When the (11-20) surface of rhombohedral CoPt2Cu (space group R3m) (4.0-Å-thick slab) is calculated with HSE, the magnetic moment is 0.80 Bohr magnetons per atom.
When trigonal zinc fluorotitanate (space group P-31c) is calculated with PBE0, the calculated widest band gap in the vicinity of the Fermi level is 7.558 eV and the calculated E_gap (HOMO-LUMO) is 7.558 eV.